CuAuSn (I4/mmm, #139), (001) surface
functional: RPBE
RPBE E$_{ads}$(O$_{2}$, molecular): -0.09 eV

Sc$_{3}$Ni$_{6}$Sn$_{5}$ (Immm, #71)
functional: r2SCAN meta-GGA
net magnetic moment μ: 0.00 μ_B/atom

Li2SnSe3 (Cc)
functional: HSE06 hybrid DFT
computed band gap: 2.19 eV

chalcopyrite MgGeAs$_{2}$, germanium-site rhodium
functional: the study of a defect (r2SCAN, against HSE06's band edges)
ΔH$_{f}$ of the defect at E$_{F}$ = E$_{VBM}$ + E$_{g}$/2 in its most favorable growth limit: 2.84 eV

ZrZn$_{2}$Sn (P4/mmm, #123)
functional: r2SCAN meta-GGA
net magnetic moment μ: 0.00 μ_B/atom

body-centered cubic Ag$_{3}$PO$_{4}$
functional: r2SCAN, for its lowest face
surface energy γ: 0.46 J m⁻²
surface IP: 5.30 eV

Zr3GeO8 (P-43m)
functional: HSE06 hybrid DFT
computed E$_{g}$ (direct): 5.74 eV
computed E$_{g}$ (with SOC): 5.70 eV

Hf2CuAl3 (R-3m)
functional: r2SCAN meta-GGA
calculated density: 8.46 g/cm3
decomposition energy (negative if stable): -25 meV/atom
E$_{coh}$: 5.07 eV per atom
D(E$_{F}$): 0.58 per eV per atom

MnAl15Sn8O32 (P1)
functional: r2SCAN meta-GGA
remark: the magnetic order is undecided
maximum atomic magnetic moment μ$_{max}$: 3.02 μ_B
J$_{s}$: 0.06 T
energy of the lowest non-ferromagnetic order relative to the ferromagnetic state: 0.0 meV per magnetic atom

NiRu$_{5}$Al$_{6}$ (Immm, #71)
functional: r2SCAN meta-GGA
bulk modulus: 212 GPa

ZnTe (P4/nmm, #129), (001) surface
functional: r2SCAN+D4
ionization energy: 5.24 eV
experimental value: ZnTe (phase not stated): ionisation energy = 5.76 eV (photothreshold)

ordered MnGa$_{0.5}$Al$_{0.5}$ (Pmmm, #47)
functional: r2SCAN meta-GGA
bulk modulus: 101 GPa

Ba$_{3}$BiO (Pm-3m, #221)
functional: r2SCAN+rVV10
bulk modulus: 44 GPa

ordered Ge$_{0.125}$Si$_{0.875}$ (I2$_{1}$3, #199)
functional: r2SCAN meta-GGA
formation energy per atom: 0.01 eV per atom

Sc$_{4}$RhIn$_{3}$ (P4/mmm, #123), (104) surface
functional: r2SCAN meta-GGA
surface formation energy: 1.15 J m⁻²

Sc6GeTe5 (C2/m)
functional: r2SCAN+rVV10
formation energy per atom: -1.31 eV per atom

UHfZr2N4 (R3m), neutral N vacancy
functional: r2SCAN meta-GGA
change in net spin moment caused by a single vacancy: -0.20 μ_B

Sr$_{2}$Ca$_{2}$N$_{3}$ (C2/m, #12)
functional: r2SCAN meta-GGA
average volume per atom: 20.8 Å^3/atom

AlGeSe (R-3m, #166)
functional: r2SCAN+rVV10
formation energy per atom: -0.58 eV per atom

BaZrTe3 (Pnma)
functional: r2SCAN meta-GGA
calculated density: 5.91 g/cm3
decomposition energy (negative if stable): 11 meV/atom
E$_{coh}$: 4.38 eV per atom

Mg2Mo3O8 (P63mc)
functional: HSE06 hybrid DFT
computed E$_{g}$ (direct): 3.04 eV
calculated density: 5.46 g/cm3

Ca$_{23}$PtHf$_{4}$O$_{32}$ (Cmmm, #65)
functional: r2SCAN meta-GGA
formation energy per atom: -3.23 eV per atom

KLiZnO$_{2}$ (C2/m, #12)
functional: r2SCAN meta-GGA
self-trapped hole level depth: 1.14 eV
self-trapping energy of the hole polaron: 0.305 eV

Ti2ON2 (P1)
functional: HSE06 hybrid DFT
net magnetic moment μ: 0.00 μ_B/atom

Ir$_{3}$Ge$_{4}$ (C2/m, #12), (11-1) surface
functional: r2SCAN meta-GGA
r2SCAN E$_{ads}$(H$_{2}$O, molecular): -0.43 eV

SrLaAlO$_{4}$ (P2$_{1}$2$_{1}$2$_{1}$, #19)
functional: r2SCAN meta-GGA
ε$_{elec}$ from r2SCAN: 3.63
experimental value: SrLaAlO4 (tetragonal, I4/mmm): electronic permittivity = 4.2 (along a, infrared reflectance)

Mo$_{2}$CuAl$_{5}$ (P4/mmm, #123), (112) surface, slab: large
functional: RPBE
RPBE-calculated fluorine adsorption energy ΔE_F*: -1.22 eV

As$_{3}$Se$_{4}$ (R-3m, #166)
functional: r2SCAN+D4
formation energy per atom: 0.01 eV per atom

BeCdSi2P4 (I-4)
functional: r2SCAN meta-GGA
calculated density: 3.31 g/cm3
decomposition energy (negative if stable): 47 meV/atom
E$_{coh}$: 3.80 eV per atom

La$_{3}$GdO$_{6}$ (Ia-3, #206)
functional: r2SCAN meta-GGA
calculated density: 6.27 g/cm3
decomposition energy (negative if stable): 15 meV/atom
E$_{coh}$: 6.96 eV per atom

AcCu$_{3}$ (P6$_{3}$/mmc, #194)
functional: r2SCAN meta-GGA
calculated density: 8.57 g/cm3
decomposition energy (negative if stable): 84 meV/atom
E$_{coh}$: 3.86 eV per atom
D(E$_{F}$): 0.67 per eV per atom

Ca$_{3}$InP$_{3}$ (Pnma, #62), (001) surface
functional: r2SCAN meta-GGA
surface formation energy: 0.68 J m⁻²